DFT results

formula & space group & theory & remark & ρλ along the c-axis [10⁻¹⁶ Ω m²] \\
\hline
VZr$_{2}$CN$_{2}$ & P$\bar{3}$m1 & PBE & doubtful & 18.85 \\